Computed values

We ran r2SCAN+rVV10 on the (0001) surface of TiTeSe (space group P3m1, #156) and found that its surface energy per unit area is 0.18 J m⁻².